Calculations on B2 TiRh [Pm-3m] with r²SCAN yield a near-Fermi-level density of states (DOS, window half-width ≈ 0.2 eV) of 1.350 states/eV per atom and an average band velocity magnitude at EF of 3.598 10⁵ m/s. Calculations on VSi [Cmmm] with rSCAN yield a near-Fermi-level density of states (DOS, window half-width ≈ 0.2 eV) of 0.664 states/eV per atom.